Computed values

interstitial hydrogen near the GeO2/Ge(001) heterointerface, on the a-GeO2 side, 2.4 Å from interface 1, bonds to O: 1 at charge +1, 1 at charge -1; HSE06 (remark: one site in one model; one charge is only metastable; the H stays a proton, with its electrons on the stack's own atoms; its depth differs with its charge; this method missed its lab check); Et − Ev (+1/0), Ge: -0.05 eV; distance of the (+1/0) trap level below EC of Ge: 0.71 eV; +1/0 CTL referenced to the VBM of amorphous GeO2: 3.44 eV; depth of the (+1/0) defect level below the conduction band edge of amorphous GeO2: 1.75 eV